Calculated properties

Q: What does r²SCAN give for La4PtGa3 (space group No. 25)?
A: The Fermi-level density of states is 0.84 per eV per atom.

Q: What does r²SCAN give for Mg5Pd (space group No. 123)?
A: The Fermi-level density of states is 0.29 per eV per atom.

Q: What does r²SCAN give for Sr2Pd4ZnAs3 (space group No. 115)?
A: The Fermi-level density of states is 0.47 per eV per atom.

Task: estimate the r²SCAN result for Na4(O2)3 (space group No. 9).
Answer: Fermi-level density of states 0.21 per eV per atom

Task: estimate the r²SCAN result for MgAg6Zn5 (space group No. 71).
Answer: Fermi-level density of states 0.22 per eV per atom

Q: What does r²SCAN give for Sr5YIn6 (space group No. 71)?
A: The Fermi-level density of states is 0.46 per eV per atom.

Task: estimate the r²SCAN result for LaRh4In (space group No. 216).
Answer: Fermi-level density of states 1.13 per eV per atom

Q: What does r²SCAN give for ZrMnCu4 (space group F-43m)?
A: The Fermi-level density of states is 0.68 per eV per atom.

Task: estimate the r²SCAN result for Y2IrB6 (space group No. 55).
Answer: Fermi-level density of states 0.26 per eV per atom

Task: estimate the r²SCAN result for Pt2AuZn8 (space group Immm).
Answer: Fermi-level density of states 0.25 per eV per atom

Q: What does r²SCAN give for C15 HoRh2?
A: The Fermi-level density of states is 0.48 per eV per atom.

Q: What does r²SCAN give for Y4MgAg2Au (space group R-3m)?
A: The Fermi-level density of states is 0.72 per eV per atom.

Task: estimate the r²SCAN result for MgNbPtCu (space group No. 216).
Answer: Fermi-level density of states 0.22 per eV per atom

Task: estimate the r2SCAN+rVV10 result for Cs3PaNp2Se6 (space group No. 12).
Answer: Fermi-level density of states 0.46 per eV per atom

Q: What does r²SCAN give for Ni6Be5B (space group Cmmm)?
A: The Fermi-level density of states is 0.38 per eV per atom.

Q: What does r2SCAN+rVV10 give for Ba2SnSbS5 (space group No. 36)?
A: The Fermi-level density of states is 0.20 per eV per atom.